formula, space group, system, theory, remark, result
gas-phase dissociative electron attachment e⁻ + InMe(NiPr2) → InMe⁻ + NiPr2, -, -, PBE0-D3(BJ)//ωB97X-D3(BJ), not checked against measurements, thermochemical threshold energy at 0 K 0.78 eV
amorphous indium gallium zinc oxide with an atomic ratio of In:Ga:Zn = 4:2:3, -, "H atom (of a hydroxyl; nearest O at 0.979 and 2.06 Å; its O has Zn at 2.03 Å (which has 4 O), Zn at 2.05 Å (5 O), In at 2.26 Å (5 O)) at interstitial H (charge +1; as a hydroxyl; nearest metals Zn at 2.3 Å, Zn at 2.4 Å, Zn at 2.4 Å, In at 2.5 Å and Ga at 3.0 Å)", r²SCAN, "such values missed their lab check, which had only other elements; a learned potential made the glass", quadrupole coupling C_Q of ²H 0.252 MHz; field-gradient asymmetry η 0.02
amorphous indium gallium zinc oxide with an atomic ratio of In:Ga:Zn = 2:1:3, -, "In atom (neighbours O at 2.08, 2.08, 2.12, 2.15 and 2.33 Å; nearest metal Ga at 3.00 Å; 4.99 Å from the defect) at an O vacancy (charge +1; the missing O was bonded to 1 In and 2 Zn; nearest metals Zn at 1.5 Å, In at 2.0 Å, Zn at 2.6 Å, Zn at 3.3 Å and Zn at 3.4 Å)", r²SCAN, not checked against measurements; a learned potential made the glass; it may ionize in a larger cell; this method's Ga and In couplings were 30 to 70% too small in two measured radicals; the isotropic part lacks core polarization; this form is never the stable one in HSE06, isotropic ¹¹⁵In hyperfine coupling 103 MHz; principal ¹¹⁵In hyperfine value (smallest in size) 101 MHz; principal ¹¹⁵In hyperfine value (middle in size) 102 MHz; principal ¹¹⁵In hyperfine value (largest in size) 107 MHz
"Pca2₁ Hf0.5Zr0.5O2 with 12.5% Sc on cation sites, compensated by vacancies on 3.12% of O sites", -, "(001) film at 0% biaxial strain, one quasi-random Hf14Zr14Sc4O62 cell, single domain, axis 1 the long one and 3 along the polarization as counted from fluorite", r2SCAN+rVV10, functionals disagree widely, clamped-ion piezoelectric constant e33 0.51 C/m²; internal-strain part of the piezoelectric constant e33 -0.97 C/m²
the reaction MoOI3* → MoOI2* + I* on Mo(110), -, -, harmonic transition-state theory on RPBE//rev-vdW-DF2, "the barrier may be too low, as DFT didn't follow the whole path", "log10 of the forward rate constant in s⁻¹ (200 °C) 10.8; log10 of the forward rate constant in s⁻¹ (300 °C) 11.1; log10 of the forward rate constant in s⁻¹ (400 °C) 11.3; log10 of the backward rate constant in s⁻¹ (300 °C, per site at unit coverages) 8.3"
CH3CHO(ads) → CH3CO(ads) + H(ads) on Al-terminated RuAl(100), -, -, harmonic transition-state theory on optB88-vdW//rev-vdW-DF2, the same calculation in rev-vdW-DF2 missed its lab check on barriers, "log10 of the forward rate constant in s⁻¹ (200 °C) 6.6; log10 of the forward rate constant in s⁻¹ (300 °C) 7.7; log10 of the forward rate constant in s⁻¹ (400 °C) 8.5; log10 of the backward rate constant in s⁻¹ (300 °C, per site at unit coverages) 9.2; log10 of the reaction probability per collision from the gas (300 °C) 0.0"
monoclinic indium gallium zinc oxide, "P2/m, No. 10", "substitutional silicon on the gallium site adjacent to the gallium vacancy, Ga and Zn ordered in rows, charge -2, atom: Si with 4 O at 1.60 to 1.68 Å, part of the defect", PBEsol ΔSCF on r2SCAN geometries, such values missed their lab check; the frozen core may make Si's shifts 10 to 20% too large, core-level Si 2p binding-energy shift (relative to Si on Ga's site at charge +1) -1.18 eV
baddeleyite-type hafnium dioxide, -, "substitutional aluminum on the hafnium site adjacent to substitutional fluorine on the oxygen site, charge +1, spin 1/2, on the O site with 3 Hf at a mean 2.08 Å, about C1 symmetry, nucleus: Al with 5 O at 1.84 to 2.00 Å, part of the defect, 2.91 Å from the atom with the most spin", HSE, "a lower, rearranged state exists", quadrupole coupling eQVzz/h of ²⁷Al 10.1 MHz; field-gradient asymmetry η 0.10; net spin on the atom (in its Voronoi cell) -0.004 electrons; net s spin on the atom (in its PAW sphere) -0.001 electrons; net p spin on the atom (in its PAW sphere) -0.001 electrons; net d spin on the atom (in its PAW sphere) -0.001 electrons
CHC* → CH* + C* on O-precovered Ru(0001) (3.9 O/nm²), -, 1.02 nm² cell, optB88-vdW//rev-vdW-DF2, the same calculation in rev-vdW-DF2 missed its lab check on clean surfaces' barriers, "activation barrier from the adsorbed reactant 1.23 eV; reverse activation barrier from the separately adsorbed products 0.96 eV; energy of the transition state less that on the clean surface, both relative to the gas 0.85 eV"
SiBrCl3(ads) → SiCl3(ads) + Br(ads) on Si-terminated TaSi2(10-12), -, -, harmonic transition-state theory on r2SCAN+rVV10//rev-vdW-DF2, the same calculation in rev-vdW-DF2 missed its lab check on barriers, "log10 of the forward rate constant in s⁻¹ (200 °C) 7.5; log10 of the forward rate constant in s⁻¹ (300 °C) 8.3; log10 of the forward rate constant in s⁻¹ (400 °C) 9.0; log10 of the backward rate constant in s⁻¹ (300 °C, per site at unit coverages) -2.5; log10 of the reaction probability per collision from the gas (300 °C) -4.6"
a-SiO2 slab with 4.1 surface OH per nm², -, "reaction O-H* + SiMe3(OMe) → O-SiMe3* + MeOH (SiMe3(OMe) = methoxytrimethylsilane), 1.45 nm² cell, gas at 10 Pa", transition-state theory on HSE06-D3(BJ)//r2SCAN+rVV10, r2SCAN+rVV10 missed its lab check on sticking probabilities; one patch of a glass that a learned potential made; the slab has a lower form, Arrhenius activation energy of the reaction from the adsorbed state (250 °C) 1.57 eV; log10 of the rate constant of the reaction from the adsorbed state in s⁻¹ (250 °C) -3.6; log10 of the reverse rate constant in s⁻¹ (250 °C) -2.2; log10 of the reaction probability per collision (250 °C) -11.9
gaseous AsCl2Br, -, -, PBE0-D3(BJ), -, dipole moment 1.43 D; HOMO energy -8.43 eV; theoretical HOMO-LUMO gap 6.25 eV; zero-point energy 9.1 kJ/mol; standard entropy at 298 K 347 J/(mol K); harmonic wavenumber of the strongest infrared band 391 cm-1
amorphous Si3N4 with 4.3 NH2 and 4.3 NH per nm², -, "reaction [C2H2N3]* + Mo(CO)6 → [C2H2N3]Mo(CO)5* + CO at a full inhibitor layer of 1,2,4-triazole (bound by triazole + NH2* → C2H2N3* + NH3; 3.4 per nm²), less one molecule per cell,, 1.16 nm² cell", HSE06-D3(BJ)//r2SCAN+rVV10, not checked against measurements; its edge-sharing tetrahedra may be unusually reactive; one patch of a glass that a learned potential made; the slab has a lower form, transition-state energy (relative to the separated reactants) 0.61 eV; activation barrier (from the adsorbed state) 1.39 eV; reaction energy (from the separated reactants to the adsorbed products) -0.28 eV; reaction energy (from the separated reactants to the separated products) 0.01 eV
surface step Ta(CH3)* + H* → Ta* + CH4* over Al-terminated Al3Ta(110), -, -, harmonic transition-state theory on RPBE//rev-vdW-DF2, "the saddle is only one stage's, and another may be higher; a lower minimum lies just before the saddle; DFT didn't follow the whole path", "log10 of the forward rate constant in s⁻¹ (200 °C, per site at unit coverages) 8.5; log10 of the forward rate constant in s⁻¹ (300 °C, per site at unit coverages) 9.3; log10 of the forward rate constant in s⁻¹ (400 °C, per site at unit coverages) 9.9"
GaN in the sodium chloride structure with Mg occupying 8.33% of the cation positions and O occupying 8.33% of the anion positions, -, "stress-free, one quasi-random Ga44Mg4N44O4 cell", r2SCAN+rVV10, -, effective coordination number of Ga 5.9; mean bond length of Ga 2.101 Å; effective coordination number of Mg 6.0; mean bond length of Mg 2.144 Å; effective coordination number of N 5.9; mean bond length of N 2.101 Å
Ti4/Cu(100), -, "lowest form found, unreacted with the surface", RPBE, the same calculation in r2SCAN+rVV10 missed its lab check; its magnetic state differs between methods, binding energy per atom against isolated adatoms (positive if bound) 0.80 eV; energy to detach one atom as an isolated adatom 1.11 eV; energy per atom relative to the bulk metal 0.94 eV; binding energy per atom against free atoms (positive if bound) 3.87 eV; energy to split into adsorbed clusters of 2 and 2 atoms 1.43 eV
hexagonal gallium mononitride, -, "substitutional platinum on the gallium site, in its lowest form at each charge", DD-r2SCAN, not checked against measurements, "relaxation volume (charge +1, Fermi level at the valence band top) 5.5 Å³; relaxation volume (charge +1, Fermi level at the conduction band bottom) 11.5 Å³; slope of the formation energy with tensile biaxial strain in the (001) plane (charge +1, Fermi level at the valence band top) -200 meV/%; slope of the formation energy with tensile strain under uniaxial stress along [100] (charge +1, Fermi level at the valence band top, minimum over orientations) -84 meV/%; slope of the formation energy with tensile strain under uniaxial stress along [100] (charge +1, Fermi level at the valence band top, maximum over orientations) -59 meV/%"
Si(001)-2×1 surface without adsorbates, -, "band of the symmetric stretch of H bonded to Ge and Si (one mode per cell) at the reacting site after the step Ge2H6(g) → Ge2H5* + H* (at neighbouring atoms of two dimers in one row (bare Si and bare Si)), 2.4 nm² cell", GGA-PBEsol, the product may have lower forms, harmonic wavenumber 918 cm-1
gaseous Mo(NtBu)H⁺, -, "triplet, cation of: (tert-butylimido)hydridomolybdenum", ωB97X-D3(BJ), -, Mo-N distance 1.652 Å; Mo-H distance (center to ligand) 1.676 Å; H-Mo-N angle 92 degrees
a-Nb2O5, -, "one Ar atom, at one cell's bottleneck, in a ring of 7 Nb and 7 O atoms, centred 1.86 Å from the nearest atom of the undisturbed glass, closest contact Ar to O 2.46 Å", transition-state theory on r2SCAN+rVV10, not checked against measurements; a learned potential made the glass; bonds of the glass change; uncertain by an order of magnitude or more; a real film may be far more permeable, "log10 of the permeability in mol/(m s Pa) (that cell's, dilute gas, 25 °C) -53.4; log10 of the permeability in mol/(m s Pa) (that cell's, dilute gas, 200 °C) -39.0; log10 of the permeability in mol/(m s Pa) (that cell's, dilute gas, 400 °C) -31.6"
reaction AlH(Cp)* → Al(Cp)* + H* on Al/Ir-terminated IrAl(110), -, -, rev-vdW-DF2, this method missed its lab check; DFT didn't follow the whole path, activation barrier from the adsorbed reactant 0.64 eV
diamond-cubic Ge, Fd-3m, "N on Ge's site next to Si on Ge's site, at the measured lattice, charge 0, Cs symmetry, local vibrational mode: the 3rd highest of 5, mainly a stretch of Ge-Si", r²SCAN, -, isotope shift of the harmonic wavenumber (¹⁵N in place of ¹⁴N at the defect's N) -0.6 cm-1; isotope shift of the harmonic wavenumber (³⁰Si in place of ²⁸Si at the defect's Si) -9.6 cm-1
cleavage of the In–N bond by aqueous OH⁻ in the In(OH)2(H2O)-NH2 cluster model of InN, -, "3 further explicit waters, etchant at 1 mol/L, hydrolysis", r2SCAN-D4/SMD//B3LYP-D4, "this method missed its lab check; the change with temperature is unreliable; the metal has fewer neighbors than in many solids, so may react far more easily than its film; the metal may hold too few waters; ωB97M-V's barriers on metals are below measured ones", "log10 of the Eyring rate per bond in s⁻¹ (80 °C, 1 mol/L of etchant) 8.4"
Cu3Sn, P63/mmc, -, TASK, not checked against measurements, ballistic conductance per area (across the (0001) plane) 0.716 ×10¹⁵ S/m²; ballistic conductance per area (across the (10-10) plane) 0.739 ×10¹⁵ S/m²; ballistic conductance per area (across the (11-20) plane) 0.759 ×10¹⁵ S/m²; ballistic conductance per area (across the (10-11) plane) 0.769 ×10¹⁵ S/m²; ballistic conductance per area (mean over all planes) 0.758 ×10¹⁵ S/m²